* hydroxylated α-cristobalite SiO2(101) (single silanols, 4.9 OH/nm²), N atom (in C4H13MoN2; bonded to 2 C and Mo; N-C 1.46 Å, N-Mo 1.90 Å) of the adsorbed product of the step O-Mo(NMe2)3* → O-MoH(NMe2)2* + MeN=CH2 (earlier: Mo(NMe2)4 binds at O-H and loses NMe2 as HNMe2), areal coverage of 0.61 per square nanometer: PBEsol ΔSCF on r2SCAN+rVV10 geometries (remark: its lab check passed, but had no case like this; not fully relaxed in its magnetic state; the product may have lower forms) binding energy Eb of the nitrogen 1s level with respect to the vacuum level of the surface without adsorbates (calibrated to one measured line) 404.33 eV
* an isolated pair of neutral Nb and Ag atoms, lowest electronic state found, positive if the Ag end is positive: scalar-relativistic r2SCAN dipole moment μ at an interatomic distance of 0.7 Å -4.43 D, dipole moment μ at an interatomic distance of 0.8 Å -3.97 D, dipole moment μ at an interatomic distance of 0.9 Å -4.30 D, dipole moment μ at an interatomic distance of 1 Å -4.74 D, dipole moment μ at an interatomic distance of 1.1 Å -5.07 D, dipole moment μ at an interatomic distance of 1.2 Å -5.24 D
* Ti-doped In2O3 (Ia-3, 6.25% of In sites substituted, 1.9×10²¹ cm⁻³), neutral dopant in a periodic supercell, site coordinated by 6 O, undoped r2SCAN lattice parameters, site symmetry 2, without SOC: r2SCAN (remark: the same calculation in HSE06 missed its lab check; another form is close in energy, and other methods may prefer it) height of the Fermi level above the valence band top 3.281 eV, optical band gap widening 1.658 eV
* InGaZnO4 (amorphous, quench rate = 270 K/ps), O atom (neighbours Ga at 1.84 Å (which has 4 O), Zn at 2.02 Å (4 O), In at 2.03 Å (4 O); 3.01 Å from the defect) at an O vacancy (charge 0; the missing O was bonded to 1 In and 2 Zn; nearest metals Zn at 1.7 Å, Zn at 1.7 Å, In at 2.5 Å, Ga at 3.6 Å and Zn at 3.6 Å): LAK ΔSCF on r2SCAN geometries (remark: not checked against measurements; a learned potential made the glass) O 1s chemical shift in binding energy, referenced to the average of all O sites in the defect-free film 0.12 eV
* amorphous InGaZnO_x (In/Ga/Zn molar ratio 4/2/3), Zn atom (bonded to 4 O; 3.09 Å from the defect) at an O vacancy (charge +2; the missing O was bonded to 2 In and 1 Zn; nearest metals Zn at 2.0 Å, In at 2.4 Å, In at 2.6 Å, In at 3.1 Å and Zn at 3.1 Å): HSE06 on r2SCAN geometries (remark: such values missed their lab check; a learned potential made the glass) ⁶⁷Zn quadrupolar coupling constant C_Q 31.7 MHz
* H2 on an otherwise clean Ir(111) surface, coverage 0.98 per nm², reacted: split into 2 × H (on Ir), 1 H-H bond opened: r2SCAN+rVV10 (remark: this method missed its lab check; other products may be lower) E_ads for reactive adsorption from the gas phase (negative if exothermic) -0.97 eV
* surface reaction cyclo[CH2CH2CH2CH2CH2](ads) → cyclo[CH2CH2CH2CH2CH](ads) + H(ads) on Co(0001): harmonic transition-state theory on r2SCAN+rVV10//rev-vdW-DF2 (remark: the same calculation in rev-vdW-DF2 missed its lab check on barriers) 200 °C forward rate constant, log10(k/s⁻¹) 3.8, 300 °C forward rate constant, log10(k/s⁻¹) 5.2, 400 °C forward rate constant, log10(k/s⁻¹) 6.3, lg(k_rev/s⁻¹) at 300 °C, site-normalised, unit coverages 4.3, log10 of the reactive uptake coefficient per gas-surface collision at T = 300 °C -5.3
* amorphous indium zinc oxide with an atomic In:Zn ratio of 1:3, In atom (neighbours O at 2.07, 2.11, 2.11, 2.14 and 2.44 Å; nearest metal Zn at 2.93 Å; 4.7 Å from the defect) at an O vacancy (charge +1; the missing O was bonded to 2 In and 1 Zn; nearest metals Zn at 1.8 Å, In at 2.2 Å, In at 2.3 Å, Zn at 3.2 Å and Zn at 3.3 Å): r2SCAN (remark: a learned potential made the glass; it may ionize in a larger cell; this form is never the stable one in HSE06) s-projected atomic spin population (PAW sphere) 0.006 electrons, atomic p spin population (PAW sphere) 0.004 electrons, d-orbital spin population in the atom's PAW sphere 0.000 electrons
* H2O on amorphous Ta2O5 with 4.7 OH/nm², molecular adsorbate, areal density 0.79 nm⁻²: r2SCAN+rVV10 (remark: one small patch, and a learned potential made the glass; the surface is metastable, as it has a lower form) surface deformation energy 0.66 eV, E_def(adsorbate) 0.02 eV, E_int between the deformed adsorbate and surface -1.50 eV, nonlocal dispersion contribution to the adsorption energy -0.12 eV, change in zero-point energy upon adsorption 0.11 eV, highest harmonic vibrational frequency of the adsorbate 3827 cm^-1
* thermal ALD of Rh on the Rh(111) surface from alternating pulses of [RhCl(CO)2]2 and (CH3)2NNH2, doses: 10 Pa for 2 s then 100 Pa for 10 s, with 5 s purges: a mean-field microkinetic model on r2SCAN+rVV10//rev-vdW-DF2 (worse than guessing on published processes) (remark: this model missed its lab check; the model has no sink for the precursor's carbon, so any that stays limits growth; the slab's lower magnetic state isn't used; unlimited, CVD-like growth from an endless supply of gas, with solid C favoured) net Rh gain per ALD cycle at a substrate temperature of 400 °C 15 atoms/nm²
* ferroelectric orthorhombic HfO2, N(O), Wyckoff 4a site, coordinated by 3 Hf and 1 O, mean neighbour distance 2.21 Å: HSE06 (remark: a charge may not be stable; an unsure finite-size correction; the carriers may be the host's own; the host's gap may be too narrow; not checked against measurements) (4+/5+) defect level above the top of the valence band 0.06 eV, (4+/5+) defect level below the bottom of the conduction band 6.01 eV
* pristine Cu(111), ordered monolayer of the phosphonic acid C8H19O3P (R-PO(OH)2 → RPO3* + H2, R = octyl), packing density 3.64 molecules/nm², 1 per supercell: rev-vdW-DF2 (remark: this kind of calculation missed its lab check; such changes were mostly too negative) coating-induced work function change -0.75 eV